{"formula": "vacuum-separated ZrO2 (010) slab containing 8 cation planes and constructed from the non-centrosymmetric orthorhombic structure (space group Pca2_1)", "case": "polar c direction, relaxed lateral lattice parameters, as-cut area basis, both faces bare", "xc": "r²SCAN+rVV10", "remark": "not checked against measurements", "surface formation energy (mean of both faces) [J m-2]": 2.08, "E_rel (reference: bulk monoclinic P21/c) [meV per cation]": 470.2, "bulk energy of the parent phase with respect to monoclinic P21/c bulk [meV per cation]": 34.8, "absolute vacuum-level difference between the two surfaces [eV]": 0.00}
{"formula": "Co(CO)3(NO) on beta-Si3N4 (0001) having 6.0 NH2/nm² plus 6.0 NH/nm²", "case": "associative (non-dissociative) adsorption at 0.67 nm⁻²", "xc": "r²SCAN+rVV10", "net charge of the adsorbed species by Bader partitioning [e]": -0.03, "vacuum-level change caused by the adsorbate [eV]": 0.15}